Calculated properties

When the reaction O-H* + MoO2Cl2 → O-MoO2Cl* + HCl at a full inhibitor layer of (dimethylamino)trimethylsilane (bound by SiMe3(NMe2) + H* → SiC3H9* + C2H7N; 2.7 per nm²) on a-WO3 surface (4.1 OH nm⁻²) representing the native oxide of tungsten (supercell area of 1.46 nm²) is calculated with optB88-vdW//r2SCAN+rVV10 (remark: not checked against measurements; from a constrained structure, not a true saddle; one patch of a glass that a learned potential made; the products lie above the transition state), the transition-state energy (relative to the separated reactants) is 0.96 eV and the shift of the transition-state energy by the inhibitor (inhibited less uninhibited surface, each at its best site) is 1.24 eV.

We ran HSE06-D3(BJ)//r2SCAN+rVV10 on the reaction O-H* + Ti(NMe2)4 → O-Ti(NMe2)3* + HNMe2 (Ti(NMe2)4 = tetrakis(dimethylamido)titanium) at a full inhibitor layer of bis(dimethylamino)dimethylsilane (bound by SiMe2(NMe2)2 + H* → SiC4H12N* + C2H7N; 2.1 per nm²) on OH-terminated amorphous SiO2 (4.1 OH nm⁻²) (supercell area of 1.45 nm²) (remark: not checked against measurements; an unconfirmed saddle; one patch of a glass that a learned potential made; the slab has a lower form) and found that its transition-state energy (relative to the separated reactants) is -0.07 eV, its activation barrier (from the adsorbed state) is 0.70 eV and its shift of the transition-state energy by the inhibitor (inhibited less uninhibited surface, each at its best site) is 1.27 eV.

We ran r2SCAN+rVV10 on the reaction Zr-O + H2 → Zr-H + H-O of one molecule with one Zr-O bond in amorphous ZrO2 (at one 2.01 Å bond picked for a low transition state, with the attacked Zr bonded to 7 O, and the leaving O to 2 Zr at an angle of 150° to the bond) (remark: barely checked against measurements; a learned potential made the glass; other bonds change too; probably about 0.2 eV too low, to judge by coupled cluster on molecules; the search is unsure in glasses with a metal; the attacked bond doesn't fully break) and found that its transition-state energy (relative to the free gas and the empty glass) is 0.87 eV and its activation barrier (from the molecule's lowest state beside the bond) is 0.60 eV.

When the reaction Hf(NMe2)4 → HfC8H24N4(H)* (in which the surface's O-H bond parts, with what it took from the surface in brackets; Hf(NMe2)4 = tetrakis(dimethylamido)hafnium) at a full inhibitor layer of (dimethylamino)trimethylsilane (bound by SiMe3(NMe2) + H* → SiC3H9* + C2H7N; 2.5 per nm²) on OH-terminated amorphous HfO2 (6.7 OH nm⁻²) (supercell area of 1.19 nm²) is calculated with ωB97M-V//r2SCAN+rVV10 (remark: not checked against measurements; one patch of a glass that a learned potential made), the transition-state energy (relative to the separated reactants) is -0.60 eV, the activation barrier (from the adsorbed state) is 0.50 eV and the shift of the transition-state energy by the inhibitor (inhibited less uninhibited surface, each at its best site) is 2.04 eV.